DFT results

At the HSE06 level, C on Si's site next to interstitial H in 4H-SiC (P63mc) (4H polytype, charge 0, spin 1/2, on the hexagonal site of Si, about Cs symmetry, nucleus: C with 4 Si at 1.88 to 1.89 Å, 4.35 Å from the atom with the most spin, mean of 2 alike) shows a smallest-magnitude principal value of the ¹³C hyperfine tensor of 18.0 MHz, a principal ¹³C hyperfine coupling constant of intermediate magnitude of 18.0 MHz, a principal ¹³C hyperfine coupling constant of largest magnitude of 23.0 MHz and a core polarisation term of the ¹³C isotropic HFCC of -1.27 MHz.
According to HSE06, H_i–V_C in carbon (#227) (charge -2, spin 1/2, about Cs symmetry, nucleus: C with 1 H at 1.10 Å and 3 C at 1.51 to 1.52 Å, 2.71 Å from the atom with the most spin) has a smallest-magnitude principal value of the ¹³C hyperfine tensor of -7.26 MHz, a principal ¹³C hyperfine coupling constant of intermediate magnitude of -8.15 MHz, a principal ¹³C hyperfine coupling constant of largest magnitude of -9.55 MHz and a core polarisation term of the ¹³C isotropic HFCC of 0.19 MHz.